Simulation summary

Compound, System, Method, Remark, Result
short-circuited W(110)/Hf0.5Zr0.5O2(001)/W(110) capacitor with a polar Pca2_1 film, "8 cation planes thick, ordered alloy, bcc W strained to fit the film, abrupt single-domain model, polarization counted from cubic fluorite, with 1/2 O added for each outermost cation at its top interface, polarized away from the top interface", PBEsol on r2SCAN+rVV10 geometries, not checked against measurements, out-of-plane internal field E_int in the film (positive if parallel to the polarization) 1.0 MV/cm
gaseous HfMe3, name: trimethylhafnium, binary-encounter-Bethe (BEB) theory on Hartree-Fock orbitals with an ωB97M-V threshold, not checked against measurements; Hartree-Fock's electronic state may differ from DFT's, total electron-impact ionization cross section at 8 eV 0.347 Å²; total electron-impact ionization cross section at 10 eV 0.780 Å²; total electron-impact ionization cross section at 12 eV 1.55 Å²; total electron-impact ionization cross section at 15 eV 3.14 Å²; total electron-impact ionization cross section at 20 eV 6.62 Å²; total electron-impact ionization cross section at 30 eV 10.9 Å²